r²SCAN gives HoRhBi [P-62m] a bulk modulus B0 of 109 GPa. r²SCAN predicts that CsTa3Si6N12 [P-62m] has a modulus of rigidity of 52 GPa and a Young modulus of 135 GPa.